According to at 0 K, r²SCAN, RbGeBr₃ (#33) has a largest clamped Pockels coefficient r of 24.40 pm/V, a largest clamped n³r of 181.4 pm/V and a clamped n³r over the permittivity along the field in the best direction of 21.00 pm/V.

At the r²SCAN+rVV10 level, NdSb2 (Cmce) shows a density of 7.34 g/cm³, an energy above competing phases of 2 meV/atom and a states at Fermi level of 0.25 per eV per atom.

At the r2SCAN level, MgIr₂Al (#51) shows a formation energy of -0.76 eV per atom.

According to r²SCAN, of the electrons alone, at long wavelengths, HfSnS3 (Pnma) has a refractive index of 2.708 and a birefringence of 0.317.

According to r2SCAN, Zn₅Al (#65) has a volume of 14.8 Å³ per atom.

At the r2SCAN level, Li₂Ca₂(CO₃)₃ (#5) shows a formation energy of -2.27 eV per atom.

At the r²SCAN+U+rVV10 level, rhombohedral perovskite LaCrO₃ shows a density of 6.81 g/cm³ and an energy above competing phases of -141 meV/atom. Experimentally, LaCrO3 (perovskite, Pnma) has a density of 6.74 g/cm³.

According to r²SCAN's bands fitted to HSE06's (with spin-orbit coupling), Sc₂GeI₂ (#166) has a band gap of the bands used, in HSE06 with spin-orbit coupling of 0.26 eV.

At the r²SCAN+rVV10 level, NaLaSnSe₄ (#26) shows a net magnetic moment of 0.00 μB per atom.

According to r2SCAN, hexagonal Na₃Bi (#194) has a net magnetic moment of 0.00 μB per atom.

According to PBEsol, NiAgSn₂ (#164) has a resistivity at 300 K of a square wire 8 nm wide of 17.2 μΩ cm.

At the r²SCAN+rVV10 level, CsPd₄Bi₅ (#187) shows a net magnetic moment of 0.00 μB per atom.

According to r2SCAN, CaNi (#166) has a volume of 24.7 Å³ per atom.

According to DD-r²SCANH with spin-orbit coupling, TlMg₂TaO₆ (#146) has an excess of the least direct gap over the band gap by DD-r2SCANH of 0.00 eV.

According to r²SCAN+rVV10, InGa2AsP2 (Cm) has a formation energy of -0.43 eV per atom.

At the r2SCAN level, BeAl3 (Pm-3m) shows a net magnetic moment of 0.00 μB per atom.

According to r²SCAN+rVV10, Y3C3SCl (C2/m) has a theoretical band gap of 0.00 eV.

According to r²SCAN, averaged at 300 K, NaZn₂GaO₄ (#121) has a mean hole mass of 1.48 mₑ.

According to r²SCAN+rVV10, TiCuGa₂ (#123) has a net magnetic moment of 0.00 μB per atom.

According to PBEsol, LaCBr (#12) has a density of 5.03 g/cm³ and a states at Fermi level of 0.35 per eV per atom.

At the r2SCAN level, Pb2TiSnO6 (I4mm) shows a mean electron effective mass of 0.83 electron masses.

According to r2SCAN, SmThB₄C₄ (#83) (remark: 4f levels left out) has a theoretical band gap of 0.00 eV.

At the r²SCAN+rVV10 level, SnS2 (I41/amd) shows a lowest optical vibration of -51 cm⁻¹ and a highest vibration at Γ, with the longitudinal shift of 379 cm⁻¹.

According to r2SCAN, NaSrAs (#189) has an electronic permittivity of 7.28.